First-principles data

compound	space group	case	method	remark	result
Na3Os5Pb2	P3m1	-	r2SCAN	-	calculated band gap 0.0 eV
Sr5PtC2S2	Cm	-	r2SCAN	-	enthalpy of formation -1.2 eV per atom
Cr2SnSe5	P-1	-	r²SCAN+rVV10	-	enthalpy of formation -0.7 eV per atom
Ba3Zn3N4	Pmmm	-	r2SCAN	-	enthalpy of formation -0.5 eV per atom
Ni2Pd5Te	C2/m	double counting: following, bands: pbesol, kelvin: 600	PBEsol+DMFT at 600 K, paramagnetic	-	DMFT-calculated electronic gap of the paramagnet 0.0 eV; DMFT mass enhancement 5.60; electronic specific heat coefficient γ per formula unit from dynamical mean-field theory 124.4 mJ/(mol K²); maximum persistent local magnetic moment along one axis in the paramagnetic state (DMFT) 0.81 μB; maximum instantaneous local moment along a single axis (DMFT) 1.09 μB
Nb4Tc2O15	C2/c	-	r2SCAN	-	B0 138 GPa
ordered GeTe0.5S0.5	Pmc2_1	-	r²SCAN+rVV10	-	volumetric mass density 5.09 g/cm3; E_compound − E_competing phases 80 meV atom⁻¹; cohesive energy per atom 3.52 eV per atom
PtAu2CrO6	P2/m	-	r²SCAN+U	-	volumetric mass density 10.48 g/cm3; E_compound − E_competing phases 62 meV atom⁻¹; density of states at the Fermi level 0.23 per eV per atom
AlVSeS3	P1	-	r²SCAN+rVV10	-	calculated band gap 0.1 eV
Cs4ON10	C2	(100) surface	r²SCAN+rVV10	perhaps lowered by a distortion	surface formation energy 0.3 J m-2
MgSn3As2Br2	P-3m1	-	r²SCAN+rVV10	-	cell volume per atom 26 Å³ per atom
MgCN2	R-3m	-	diffusion Monte Carlo on cohesion (with LDA's fixed nodes)	-	cohesive energy E_coh from diffusion quantum Monte Carlo 5.39 eV per atom
Rb2LiNbO4	Cmc2_1	-	G0W0 with the Bethe-Salpeter equation (from r²SCAN)	-	calculated Eg^opt (G0W0+BSE) 5.43 eV; lowest direct exciton energy (G0W0+BSE) 5.47 eV; calculated Eb of the optical-gap exciton 1.10 eV
Ca5P3	C2/m	(110) slab	r²SCAN+rVV10	-	surface formation energy 0.9 J m-2
Mg2(SO4)S	P21/c	-	r²SCAN+rVV10	-	volumetric mass density 2.68 g/cm3; E_compound − E_competing phases 90 meV atom⁻¹; cohesive energy per atom 4.65 eV per atom
Zn2MnWS6	C2/m	-	r²SCAN+rVV10	-	cell volume per atom 19 Å³ per atom